Calculated properties

Crystal, Symmetry, Method, Lightness (L*), CIELAB red-green coordinate a*, b* (CIELAB color), Chroma in the CIE L*a*b* colour space
tetragonal Hf4MoPd, P4/mmm, r2SCAN, 77, 1, -4, 4
tetragonal HfCu4Zn4, I4/mmm, r2SCAN, 83, 0.00, 3, 3
monoclinic Rb2TlTeS, P21/m, r²SCAN+rVV10, 48, 1, -7, 7
triclinic IrS2, P-1, r²SCAN+rVV10, 72, 0.00, 0.00, 0.00
hexagonal YPd2Sn, P63/mmc, r2SCAN, 64, 28, -1, 28
orthorhombic Ag3Te2Se, Immm, r2SCAN, 92, -15, 82, 84
tetragonal V4ReRu, P4/mmm, r2SCAN, 81, -1, -1, 1
orthorhombic ScMgZn2, Cmcm, r2SCAN, 77, 3, 2, 3